First-principles data

B/P co-doped amorphous silica (3 B and 2 P per 14 Si, Si$_{28}$B$_{6}$P$_{4}$O$_{75}$ supercell), reaction P=O + HF → P(F)-OH of one molecule with one P=O bond, for the bond that gave the lowest TS in the search by r²SCAN on r²SCAN+rVV10 geometries (remark: barely checked against measurements; the glass is a bond-switching model; probably about 0.2 eV too low, to judge by coupled cluster on molecules) -> E$_{TS}$ − E(lowest state of the molecule beside the bond) 0.53 eV
otherwise clean Ge(001)-2×1, reaction Cl* + H* → HCl(g) (recombinative desorption) at the two atoms of one dimer (Ge-Cl and Ge-H), 2.56 nm² cell by RPBE//r²SCAN+rVV10 (remark: r2SCAN+rVV10 missed its lab check on barriers) -> reaction barrier 1.41 eV, reverse barrier from the adsorbed products 0.07 eV, max(E$_{j}$ − E$_{i}$) over all states i and later states j of the reaction path, including the desorbed state 1.41 eV
SiO$_{2}$ (amorphous, dried, strained exposed Si, 1.4 free OH/nm²), reaction SiCl4 → SiCl3* + Cl* (opening one of the surface's Si-O bonds), lateral cell area: 1.45 nm² by ωB97M-V//r²SCAN+rVV10 (remark: r2SCAN+rVV10 missed its lab check on barriers; one patch of a glass that a learned potential made; the slab has a lower form) -> barrier height measured from the adsorbed state 0.70 eV, apparent activation energy relative to the separated reactants 0.08 eV
otherwise H-covered 4H-SiC(000-1) with bilayer steps, reaction BH3(g) → BH2* + H* (dissociative adsorption; BH2 goes to the C atom and H to the Si atom) at an atom of a step's edge and a top atom bonded to it (bare Si and bare C), 2.62 nm² cell by rev-vdW-DF2//r²SCAN+rVV10 (remark: r2SCAN+rVV10 missed its lab check on barriers) -> ΔE‡ (from the adsorbed state) 0.08 eV, TS energy vs. separated reactants -1.98 eV, reverse barrier 1.25 eV
a-InGaZnO$_{4}$ surface, OH coverage 6.9 nm⁻², reaction O-H* + O-Hf(NMe2)3* → (O)2Hf(NMe2)2* + HNMe2 (later ligand exchange; following O-H* + Hf(NMe2)4 → O-Hf(NMe2)3* + HNMe2; the grafted Hf is bonded to one O and one OH of the surface), 1.16 nm² slab cell by HSE06-D3(BJ)//r²SCAN+rVV10 (remark: r2SCAN+rVV10 missed its lab check on barriers; a lower path may exist; may be largely strain; one patch of a glass that a learned potential made) -> activation barrier relative to an intermediate 0.28 eV
β-ZrF4(-111), ligand transfer F* + HCl → Cl* + HF, which hands Cl to a top Zr atom (originally bonded to 6 F), 1.80 nm² cell by RPBE//r²SCAN+rVV10 (remark: r2SCAN+rVV10 missed its lab check on barriers) -> barrier height measured from the adsorbed state 0.52 eV, E$_{TS}$ relative to the separated reactants 0.63 eV, reverse barrier from the adsorbed products 0.09 eV, largest cumulative energy rise from any state to a later one on the reaction and desorption pathway 0.63 eV
β-phase Si$_{3}$N$_{4}$(0001) covered by 6.0 OH and 6.0 NH per nm², reaction O-H* + MoO2Br2 → O-MoO2Br* + HBr, lateral cell area: 1.50 nm² by rev-vdW-DF2//r²SCAN+rVV10 (remark: r2SCAN+rVV10 missed its lab check on barriers; the slab has a lower form) -> barrier height measured from the adsorbed state 0.99 eV, apparent activation energy relative to the separated reactants 0.35 eV
non-crystalline AlF$_{3}$, ligand transfer F* + HCl → Cl* + HF, which hands Cl to a top Al atom (originally bonded to 5 F), lateral cell area of 1.39 nm² by r²SCAN+rVV10 (remark: this method missed its lab check on barriers; a higher saddle may lie on the way; one site of one small amorphous model; the barrier may be largely the molecule's release from another site) -> barrier height measured from the adsorbed state 0.95 eV, E$_{TS}$ relative to the separated reactants 0.11 eV, reverse barrier from the adsorbed products 0.07 eV, largest cumulative energy rise from any state to a later one on the reaction and desorption pathway 1.17 eV